Computed values

(101) surface of α-cristobalite SiO2 with 4.9 Q³ silanols/nm², band of the torsion of OH bonded to Hf (mixed with the motion of the slab's own bonds; one mode per cell) at the reacting site after the step O-Hf(C5H5)2Cl* + H2O → O-Hf(C5H5)2(OH)* + HCl (earlier: HfCp2Cl2 binds at O-H and loses Cl as HCl), A_cell = 1.6 nm² by DFT (PBEsol) (remark: not checked against measurements; another conformer than in r2SCAN+rVV10; the product may have lower forms; less sure, as it couples to atoms that were held) -> integrated IR absorption intensity per cell, polarised along the surface normal 19 km/mol